Q: What does PBEsol+D3(BJ) give for a 2D slab of CdH$_{2}$O$_{2}$?
A: The lowest optical-branch frequency at the BZ center (negative for an imaginary mode) is 223.9 cm-1.

Task: estimate the SevenNet-l3i5+D3(BJ) (machine-learned potential) result for InP (+2.4% biaxial strain in the (001) plane).
Answer: lowest optical-branch frequency at the BZ center (negative for an imaginary mode) 326.1 cm-1

Q: What does SevenNet-0 (machine-learned potential) give for LaScCu2O4 (C2/m)?
A: The lowest optical-branch frequency at the BZ center (negative for an imaginary mode) is 66.45 cm-1.

Task: estimate the Stillinger-Weber (force field) result for Zn$_{6}$SeS$_{2}$Te$_{3}$ (P31m).
Answer: lowest optical-branch frequency at the BZ center (negative for an imaginary mode) 81.01 cm-1

Q: What does r2SCAN give for a sheet of MnBi2Se4?
A: The lowest optical-branch frequency at the BZ center (negative for an imaginary mode) is 28.12 cm-1.

Task: estimate the SevenNet-0 (machine-learned potential) result for In$_{3}$AlO$_{6}$ (Cm) (remark: doubtful: it relaxed to a cell whose proportions differ from the given one's by over 8%).
Answer: lowest optical-branch frequency at the BZ center (negative for an imaginary mode) 46.48 cm-1

Task: estimate the MACE-MPA-0 (machine-learned potential) result for MgZn$_{4}$CuO$_{6}$ (P3m1).
Answer: lowest optical-branch frequency at the BZ center (negative for an imaginary mode) 44.74 cm-1

Q: What does optB88-vdW give for Li3PS4 (I-42m) (+2% uniaxial strain along [110])?
A: The lowest optical-branch frequency at the BZ center (negative for an imaginary mode) is 93.60 cm-1.

Task: estimate the r2SCAN result for Al2PAs (R-3m).
Answer: lowest optical-branch frequency at the BZ center (negative for an imaginary mode) 130.0 cm-1

Task: estimate the PBEsol result for MgZnSe2 (R3m) (at 6 GPa).
Answer: lowest optical-branch frequency at the BZ center (negative for an imaginary mode) 35.36 cm-1

Task: estimate the SevenNet-l3i5 (machine-learned potential) result for HfWO4 (P4/mmm).
Answer: lowest optical-branch frequency at the BZ center (negative for an imaginary mode) -186.4 cm-1

Q: What does Stillinger-Weber (force field) give for CdHgS$_{2}$ (P$\bar{4}$m2) (+2.25% shear strain between [110] and [001])?
A: The lowest optical-branch frequency at the BZ center (negative for an imaginary mode) is 102.4 cm-1.

Task: estimate the MACE-MPA-0 (machine-learned potential) result for YSc$_{2}$Al$_{2}$P$_{5}$ (R3m).
Answer: lowest optical-branch frequency at the BZ center (negative for an imaginary mode) 58.92 cm-1

Q: What does AM05 give for SiGe (Pmma)?
A: The lowest optical-branch frequency at the BZ center (negative for an imaginary mode) is 95.69 cm-1.

Q: What does PET-OMat-S (machine-learned potential) give for RuCoPdSi$_{6}$ (Imm2)?
A: The lowest optical-branch frequency at the BZ center (negative for an imaginary mode) is 89.06 cm-1.

Q: What does PET-MAD-S 1.6 (machine-learned potential) give for Pb$_{3}$Sn (P$\bar{4}$m2)?
A: The lowest optical-branch frequency at the BZ center (negative for an imaginary mode) is 13.58 cm-1.

Task: estimate the PET-OMAD-S+D3(BJ) (machine-learned potential) result for ZnGeN2 (R3m).
Answer: lowest optical-branch frequency at the BZ center (negative for an imaginary mode) 118.1 cm-1

Task: estimate the Stillinger-Weber (force field) result for Hg2SSe (P3m1) (-3% biaxial strain in the (0001) plane).
Answer: lowest optical-branch frequency at the BZ center (negative for an imaginary mode) 49.59 cm-1

Q: What does PBEsol give for Mg2SiO4 (P-3m1) (+2% uniaxial strain along [0001], other dimensions held)?
A: The lowest optical-branch frequency at the BZ center (negative for an imaginary mode) is 141.4 cm-1.

Task: estimate the SevenNet-0+D3(BJ) (machine-learned potential) result for LiAsO$_{2}$ (P3m1).
Answer: lowest optical-branch frequency at the BZ center (negative for an imaginary mode) -189.2 cm-1

Q: What does SevenNet-0 (machine-learned potential) give for PbSrHf2O6 (Fm-3m)?
A: The lowest optical-branch frequency at the BZ center (negative for an imaginary mode) is -158.5 cm-1.

Q: What does GFN1-xTB (tight binding) give for GeSi$_{3}$ (Imm2) (+0.5% biaxial strain in the (010) plane)?
A: The lowest optical-branch frequency at the BZ center (negative for an imaginary mode) is 68.57 cm-1.

Q: What does SevenNet-l3i5 (machine-learned potential) give for TiNbGa2 (Pmmm)?
A: The lowest optical-branch frequency at the BZ center (negative for an imaginary mode) is 59.50 cm-1.

Task: estimate the GFN1-xTB (tight binding) result for rhombohedral WS$_{2}$ (at 1 GPa).
Answer: lowest optical-branch frequency at the BZ center (negative for an imaginary mode) 312.0 cm-1

Task: estimate the PET-OMAD-S (machine-learned potential) result for ZrWC (Ima2).
Answer: lowest optical-branch frequency at the BZ center (negative for an imaginary mode) 136.6 cm-1

Task: estimate the SevenNet-l3i5 (machine-learned potential) result for CdHgSTe (P3m1) (-0.5% biaxial strain in the (0001) plane).
Answer: lowest optical-branch frequency at the BZ center (negative for an imaginary mode) 24.73 cm-1

Task: estimate the SevenNet-l3i5 (machine-learned potential) result for LaYAl$_{2}$S$_{6}$ (R32).
Answer: lowest optical-branch frequency at the BZ center (negative for an imaginary mode) -123.1 cm-1

Task: estimate the PBE result for SnSi$_{5}$ (P3m1).
Answer: lowest optical-branch frequency at the BZ center (negative for an imaginary mode) 68.64 cm-1

Q: What does MACE-MPA-0 (machine-learned potential) give for Pt$_{2}$NiGe$_{2}$ (Amm2)?
A: The lowest optical-branch frequency at the BZ center (negative for an imaginary mode) is 48.76 cm-1.

Task: estimate the PBE result for antiperovskite Co$_{3}$ZnN.
Answer: lowest optical-branch frequency at the BZ center (negative for an imaginary mode) 158.0 cm-1

Task: estimate the Tersoff (force field) result for Ge$_{3}$Si (R3m) (-2% biaxial strain in the (10-10) plane).
Answer: lowest optical-branch frequency at the BZ center (negative for an imaginary mode) 116.1 cm-1

Task: estimate the PET-MAD-S 1.6 (machine-learned potential) result for a 2D slab of GaS.
Answer: lowest optical-branch frequency at the BZ center (negative for an imaginary mode) 71.19 cm-1